DFT results

Mg4ScAl3Cr4S16(011) slab in P2/m
functional: r2SCAN meta-GGA
surface energy γ: 1.2 J/m²

Mg16TiSn7Ge8P32(110) slab in I-4
functional: r2SCAN meta-GGA
surface energy γ: 0.8 J/m²

HfNb3C4(100) slab in Cmmm
functional: r2SCAN meta-GGA
surface energy γ: 1.6 J/m²

Sc3HgN in Pm-3m, (100) surface
functional: r2SCAN meta-GGA
surface energy γ: 1.6 J/m²

Zr4N(010) slab in Cmce
functional: DFT (PBEsol)
surface energy γ: 1.7 J/m²

Nb5Mo5Si6(110) slab in Cm
functional: r2SCAN meta-GGA
surface energy γ: 2.4 J/m²

Rb3NbTe2Se2(113) slab in Fmm2
functional: r2SCAN+rVV10
surface energy γ: 0.3 J/m²

Ca3Al2O6(001) slab in I4/mmm
functional: r2SCAN+rVV10
surface energy γ: 1.2 J/m²

B8 AlAs(10-10) slab
functional: r2SCAN+rVV10
surface energy γ: 1.0 J/m²

TiVTc2(311) slab in Fm-3m
functional: r2SCAN meta-GGA
surface energy γ: 3.2 J/m²

Ba2In2O5(110) slab in Ima2
functional: r2SCAN meta-GGA
surface energy γ: 1.0 J/m²

LaCuSe2(11-1) slab in P21/c
functional: r2SCAN meta-GGA
surface energy γ: 0.4 J/m²

Ba8BiRh7F40 in P-1, (010) surface
functional: r2SCAN meta-GGA
remark: may be polar
surface energy γ: 0.6 J/m²

HfZr3BN3(100) slab in Pm-3m
functional: r2SCAN meta-GGA
surface energy γ: 1.6 J/m²

SrGa2As2(001) slab in P2/m
functional: r2SCAN+rVV10
surface energy γ: 0.6 J/m²

LiTiCoGe(110) slab in F-43m, without spin polarization
functional: DFT (PBEsol)
surface energy γ: 2.0 J/m²

LaMg8Al4(001) slab in I4/mmm
functional: r2SCAN meta-GGA
surface energy γ: 0.8 J/m²

Al31Sn(221) slab in Pm-3m
functional: r2SCAN meta-GGA
surface energy γ: 1.0 J/m²

BiSb3Se6(10-2) slab in P21/m
functional: r2SCAN+rVV10
surface energy γ: 0.3 J/m²

N3S3F3(2-1-13) slab in R-3
functional: r2SCAN+rVV10
surface energy γ: 0.1 J/m²

ScPtCd in Cmcm, (021) surface
functional: r2SCAN meta-GGA
surface energy γ: 1.2 J/m²

Sb2Si3O9(0001) slab in P63/m
functional: r2SCAN+rVV10
surface energy γ: 0.4 J/m²

Zr2CN in R-3m, (10-14) surface
functional: r2SCAN meta-GGA
surface energy γ: 1.6 J/m²

ordered Hf0.75Ti0.25O2(-112) slab in P-1
functional: r2SCAN meta-GGA
surface energy γ: 1.1 J/m²

MnIr3Al4(001) slab in Pmmm
functional: r2SCAN meta-GGA
surface energy γ: 1.7 J/m²

AgNiPd2O6(001) slab in C2/m
functional: r2SCAN meta-GGA
surface energy γ: 0.5 J/m²

LaHgGa(20-23) slab in P63mc
functional: r2SCAN meta-GGA
surface energy γ: 1.1 J/m²

MnNi14Al in P4/mmm, (101) surface
functional: r2SCAN meta-GGA
surface energy γ: 2.1 J/m²

CaGaSn(10-14) slab in P63/mmc
functional: r2SCAN meta-GGA
surface energy γ: 0.7 J/m²

MoP in P-6m2, (30-31) surface
functional: r2SCAN meta-GGA
surface energy γ: 2.3 J/m²

Mg2Pd5Sn(041) slab in Pbam
functional: r2SCAN meta-GGA
surface energy γ: 1.3 J/m²

Zr6CN2(0001) slab in P-31m
functional: r2SCAN meta-GGA
surface energy γ: 1.7 J/m²